With diffusion Monte Carlo on cohesion (with LDA's fixed nodes), we obtain for AlHSe2 (Pca21) a DMC cohesive energy of 3.41 eV atom⁻¹.

With diffusion Monte Carlo on cohesion (with LDA's fixed nodes), we obtain for BaCa2P2 (P-3m1) a DMC cohesive energy of 3.85 eV atom⁻¹.